First-principles data

| Crystal | Space group | System | Theory | Computed smallest direct gap [eV] |
|---|---|---|---|---|
| trigonal AlN₂Sc | P3m1, #156 | on the lattice of ScGaN2 | BLYP | 3.194 |